Calculated properties

Calculations on gaseous Mo(C2H4)(CO)5 (name: pentacarbonyl(ethylene)molybdenum) with B2GP-PLYP-D3(BJ)//ωB97X-D3(BJ) (remark: not checked against measurements) yield an IP_vert of 8.17 eV, an adiabatic ionisation potential (AIP) of 7.97 eV, an electron affinity (adiabatic, anion in loosely held pieces) of 0.77 eV and a VDE (anion optimizes to a loose complex of fragments) of 2.06 eV.